Calculated properties

Compound	System	Method	Remark	Result
rutile TiO2 with 1 La for Ti and 1 V for Ti in 16 formula units	lowest arrangement found, stress-free, space group P1	PBEsol	not checked against measurements; the rutile cell is partly reconstructed; the rutile cell can't hold a distortion that may lower it	lowest non-acoustic phonon frequency at the gamma point (48-atom cell, LO-TO splitting omitted) 55 1/cm; highest optic-mode wavenumber at the Brillouin-zone centre (cell of 48 atoms, LO–TO splitting omitted) 847 1/cm
coherent, periodic (001) multilayer of perovskite-phase SrZrO3 and BaZrO3	1 and 1 cation planes in turn, stress-free, space group P21/m	PBEsol	not checked against measurements	lowest non-acoustic phonon frequency at the gamma point (40-atom cell, LO-TO splitting omitted) 34 1/cm; highest optic-mode wavenumber at the Brillouin-zone centre (cell of 40 atoms, LO–TO splitting omitted) 785 1/cm